DFT results

Formula	Space group	Functional	Remark	Formation energy [eV per atom]
Hf3Ti3CN5	P2/m	PET-MAD-S 1.6 (machine-learned potential)	-	-1.82
ReSSe	P63mc	DFT-PBEsol	doubtful: it includes the strain energy of another functional's geometry	-0.25
Al₆N₅P	Cm, #8	DFT-r2SCAN	-	-1.35
Sc₂InGaO₆	P3̄m1, #164	WC	doubtful: it includes the strain energy of another functional's geometry	-2.53